We ran ωB97X-D3(BJ) on gaseous Mo(EtCp)2H2⁻ (doublet, anion of: bis(ethylcyclopentadienyl)dihydridomolybdenum) (remark: the ion is at best metastable) and found that its H-Mo-H angle is 73 degrees.